Simulation summary

C14 MgCo2, H_i center / r²SCAN / difference in total cell magnetic moment (with minus without one interstitial H atom): -0.15 μB / net magnetic moment reduction caused by one added H atom: 0.15 μB
hexagonal Pt3AgSn4 (P63/mmc), H_i center / BEEF-vdW / difference in total cell magnetic moment (with minus without one interstitial H atom): 0.00 μB
hexagonal TaIrGe (P-62m), H_i center / r²SCAN / difference in total cell magnetic moment (with minus without one interstitial H atom): -0.91 μB
orthorhombic YNiTl (Pmma), H_i center / r²SCAN / difference in total cell magnetic moment (with minus without one interstitial H atom): 0.00 μB